{"formula": "amorphous Al2O3 film on amorphous InGaZn4O7", "case": "Zn atom (bonded to 4 O at 1.98 to 2.22 Å; 2.5 Å from the defect's centre; 1.2 Å into the amorphous Al2O3 from the interface) at N on O's site with added H (charge +5; spin moment 1 μB; 1.1 Å into the amorphous InGaZn4O7 from the interface) in a stack", "xc": "PBEsol ΔSCF on HSE06 geometries", "remark": "atoms' shifts narrowly missed their lab check; one small model of the interface; the mean of any spin-split line; includes a wider rearrangement of the stack; atoms move off their sites; includes this model's interface dipole", "core-level Zn 2p binding-energy shift (relative to the mean line inside the amorphous InGaZn4O7 without the defect) [eV]": 1.94}
{"formula": "amorphous indium zinc oxide with an atomic In:Zn ratio of 1:2", "case": "Zn atom (neighbours O at 1.99, 2.00 and 2.01 Å; H at 1.61 Å; nearest metal Zn at 3.05 Å; 1.61 Å from the defect) at interstitial H (charge -1; as H on metal; nearest metals Zn at 1.6 Å, Zn at 1.8 Å, Zn at 2.5 Å, In at 2.9 Å and Zn at 3.3 Å)", "xc": "HSE06 ΔSCF on r2SCAN geometries", "remark": "not checked against measurements; a learned potential made the glass; usually not the lowest form at this charge; without the cell's charged background, about 0.2 eV higher per unit of positive charge", "core-level Zn 2p binding-energy shift (relative to its element's mean in the defect-free film) [eV]": -0.03}
{"formula": "amorphous oxide with a metal composition of In:Ga:Zn = 2:1:3", "case": "Zn atom (neighbours O at 1.97, 2.02 and 2.04 Å; H at 1.70 Å; nearest metal Zn at 2.99 Å; 1.7 Å from the defect) at two interstitial H from a split H2 (charge 0; as one H on metal and a hydroxyl; the metals nearest to either H are Zn at 1.7 Å, Zn at 1.8 Å, Zn at 2.2 Å, In at 2.6 Å and In at 2.8 Å)", "xc": "LAK ΔSCF on r2SCAN geometries", "remark": "not checked against measurements; a learned potential made the glass", "core-level Zn 2p binding-energy shift (relative to its element's mean in the defect-free film) [eV]": 0.15}
{"formula": "amorphous gallium zinc oxide with an atomic Ga:Zn ratio of 1:5", "case": "Zn atom (neighbours O at 1.90, 1.92, 1.96 and 2.38 Å; nearest metal Zn at 2.58 Å; 2.24 Å from the defect) at an O vacancy (charge +2; the missing O was bonded to 4 Zn; nearest metals Zn at 1.6 Å, Zn at 1.9 Å, Zn at 2.2 Å, Zn at 2.5 Å and Zn at 3.1 Å)", "xc": "r2SCAN ΔSCF", "remark": "not checked against measurements; a learned potential made the glass; includes a lasting rearrangement of the glass; without the cell's charged background, about 0.2 eV higher per unit of positive charge", "core-level Zn 2p binding-energy shift (relative to its element's mean in the defect-free film) [eV]": 0.59}
{"formula": "wurtzite AlN", "sg": "P63mc", "case": "Ga on Al's site next to Zn on Al's site, charge -1, atom: Zn with 4 N at 2.01 to 2.03 Å, part of the defect", "xc": "r2SCAN ΔSCF", "remark": "such values missed their lab check, which had only other elements", "core-level Zn 2p binding-energy shift (relative to Zn on Al's site at charge -1) [eV]": -0.01, "initial-state part of the Zn 2p shift (relative to Zn on Al's site at charge -1) [eV]": 0.01, "final-state (screening) part of the Zn 2p shift (relative to Zn on Al's site at charge -1) [eV]": -0.02}
{"formula": "amorphous In-Ga-Zn oxide (In:Ga:Zn = 1:4:1)", "case": "Zn atom (neighbours O at 1.90, 1.96, 1.98 and 2.10 Å; nearest metal Ga at 2.89 Å; 2.66 Å from the defect) at an O vacancy (charge +2; the missing O was bonded to 2 Ga and 1 Zn; nearest metals Ga at 1.6 Å, Ga at 2.4 Å, Zn at 2.7 Å, Ga at 3.0 Å and Ga at 3.5 Å)", "xc": "r2SCAN ΔSCF", "remark": "not checked against measurements; a learned potential made the glass; includes a lasting rearrangement of the glass; without the cell's charged background, about 0.2 eV higher per unit of positive charge", "core-level Zn 2p binding-energy shift (relative to its element's mean in the defect-free film) [eV]": 0.72}
{"formula": "amorphous SiO2 film on amorphous InGaZnO4", "case": "Zn atom (bonded to 4 O at 1.94 to 2.22 Å and 1 Cl at 2.43 Å; bonded to the added Cl; 0.2 Å into the amorphous InGaZnO4 from the interface) at an O vacancy with added Cl (charge +1; 2.5 Å into the amorphous InGaZnO4 from the interface) in a stack", "xc": "PBEsol ΔSCF on HSE06 geometries", "remark": "atoms' shifts narrowly missed their lab check; one small model of the interface; includes a wider rearrangement of the stack", "core-level Zn 2p binding-energy shift (relative to the same atom without the defect) [eV]": 0.62, "initial-state part of the Zn 2p shift (relative to the same atom without the defect) [eV]": 0.66, "final-state (screening) part of the Zn 2p shift (relative to the same atom without the defect) [eV]": -0.04}
{"formula": "amorphous oxide with a metal composition of In:Ga:Zn = 4:1:1", "case": "Zn atom (neighbours O at 1.91, 1.94, 1.96 and 2.08 Å; nearest metal In at 3.00 Å), quenched, defect-free, sample ID 5", "xc": "r2SCAN ΔSCF", "remark": "not checked against measurements; a learned potential made the glass", "core-level Zn 2p binding-energy shift (relative to its element's mean in the defect-free film) [eV]": 0.09}
{"formula": "low-density amorphous InGaZnO4 (5.24 g/cm³)", "case": "Zn atom (neighbours O at 1.88, 1.89 and 1.93 Å; nearest metal Ga at 3.07 Å; 2.64 Å from the defect) at an O vacancy (charge +2; the missing O was bonded to 1 In, 1 Ga and 1 Zn; nearest metals Ga at 2.4 Å, In at 2.5 Å, Zn at 2.6 Å, Ga at 2.8 Å and Zn at 3.3 Å)", "xc": "HSE06 ΔSCF on r2SCAN geometries", "remark": "not checked against measurements; a learned potential made the glass; without the cell's charged background, about 0.2 eV higher per unit of positive charge", "core-level Zn 2p binding-energy shift (relative to its element's mean in the defect-free film) [eV]": 0.91}
{"formula": "amorphous oxide with a metal composition of In:Ga:Zn = 5:1:3", "case": "Zn atom (neighbours O at 1.98, 2.02 and 2.04 Å; H at 1.70 Å; nearest metal Zn at 2.92 Å; 1.7 Å from the defect) at an O vacancy holding one H (charge +1; as H on metal; the missing O was bonded to 2 In and 2 Zn; nearest metals In at 1.9 Å, Zn at 2.0 Å, Zn at 2.4 Å, In at 2.6 Å and Ga at 3.5 Å)", "xc": "r2SCAN ΔSCF", "remark": "not checked against measurements; a learned potential made the glass; without the cell's charged background, about 0.2 eV higher per unit of positive charge", "core-level Zn 2p binding-energy shift (relative to its element's mean in the defect-free film) [eV]": 0.74}
{"formula": "amorphous Ga-Zn oxide (Ga:Zn = 1:1)", "case": "Zn atom (neighbours O at 1.95, 1.99 and 2.04 Å; H at 1.64 Å; nearest metal Zn at 2.84 Å; 1.64 Å from the defect) at interstitial H (charge -1; as H on metal; nearest metals Zn at 1.6 Å, Ga at 1.8 Å, Zn at 2.4 Å, Ga at 3.0 Å and Zn at 3.1 Å)", "xc": "HSE06 ΔSCF on r2SCAN geometries", "remark": "not checked against measurements; a learned potential made the glass; usually not the lowest form at this charge; without the cell's charged background, about 0.2 eV higher per unit of positive charge", "core-level Zn 2p binding-energy shift (relative to its element's mean in the defect-free film) [eV]": -0.30}
{"formula": "amorphous indium zinc oxide with an atomic In:Zn ratio of 2:1", "case": "Zn atom (neighbours O at 1.99, 2.00 and 2.02 Å; H at 1.67 Å; nearest metal Zn at 3.02 Å; 1.67 Å from the defect) at interstitial H (charge -1; as H on metal; nearest metals Zn at 1.7 Å, In at 2.0 Å, Zn at 2.5 Å, In at 3.1 Å and In at 3.3 Å)", "xc": "LAK ΔSCF on r2SCAN geometries", "remark": "not checked against measurements; a learned potential made the glass; usually not the lowest form at this charge; includes a lasting rearrangement of the glass; without the cell's charged background, about 0.2 eV higher per unit of positive charge", "core-level Zn 2p binding-energy shift (relative to its element's mean in the defect-free film) [eV]": 0.00}
{"formula": "amorphous oxide with a metal composition of In:Ga:Zn = 10:1:1", "case": "Zn atom (neighbours O at 1.93, 1.93, 1.96 and 2.08 Å; nearest metal In at 2.95 Å; 2.21 Å from the defect) at an O vacancy (charge +2; the missing O was bonded to 3 In and 1 Zn; nearest metals In at 2.0 Å, Zn at 2.2 Å, In at 2.2 Å, In at 2.9 Å and Zn at 3.1 Å)", "xc": "HSE06 ΔSCF on r2SCAN geometries", "remark": "not checked against measurements; a learned potential made the glass; includes a lasting rearrangement of the glass; without the cell's charged background, about 0.2 eV higher per unit of positive charge", "core-level Zn 2p binding-energy shift (relative to its element's mean in the defect-free film) [eV]": 0.27}
{"formula": "amorphous In-Ga-Zn oxide (In:Ga:Zn = 1:1:4)", "case": "Zn atom (neighbours O at 1.94, 2.00 and 2.01 Å; H at 1.57 Å; nearest metal Zn at 2.85 Å; 1.57 Å from the defect) at an O vacancy with one H 3.6 Å away (charge -1; as H on metal; the missing O was bonded to 2 In and 2 Zn; the metals nearest to the vacant site are In at 1.8 Å, In at 2.1 Å, Zn at 2.3 Å, Zn at 2.4 Å and In at 3.5 Å)", "xc": "HSE06 ΔSCF on r2SCAN geometries", "remark": "not checked against measurements; a learned potential made the glass; it may ionize in a larger cell; metals trap two of the electrons, and in HSE06 such forms are almost never as stable as charge +1; without the cell's charged background, about 0.2 eV higher per unit of positive charge", "core-level Zn 2p binding-energy shift (relative to its element's mean in the defect-free film) [eV]": 0.01}
{"formula": "amorphous oxide with a metal composition of In:Ga:Zn = 3:2:1", "case": "Zn atom (neighbours O at 1.98, 1.98, 1.99, 2.05 and 2.29 Å; nearest metal Ga at 2.93 Å), quenched, defect-free, sample ID 5", "xc": "HSE06 ΔSCF on r2SCAN geometries", "remark": "not checked against measurements; a learned potential made the glass", "core-level Zn 2p binding-energy shift (relative to its element's mean in the defect-free film) [eV]": -0.20}
{"formula": "amorphous oxide with a metal composition of In:Ga:Zn = 4:2:3", "case": "Zn atom (with a share of the trapped electrons; neighbours O at 1.94 and 2.05 Å; H at 1.69 Å; nearest metal Ga at 2.46 Å; 1.45 Å from the defect) at an O vacancy with one H 2.2 Å away (charge -1; as H on metal; the missing O was bonded to 1 In, 1 Ga and 2 Zn; the metals nearest to the vacant site are Zn at 1.4 Å, Ga at 1.5 Å, Zn at 2.0 Å, In at 2.4 Å and Zn at 3.4 Å)", "xc": "r2SCAN ΔSCF", "remark": "not checked against measurements; a learned potential made the glass; it may ionize in a larger cell; metals trap two of the electrons, and in HSE06 such forms are almost never as stable as charge +1; without the cell's charged background, about 0.2 eV higher per unit of positive charge", "core-level Zn 2p binding-energy shift (relative to its element's mean in the defect-free film) [eV]": 0.14}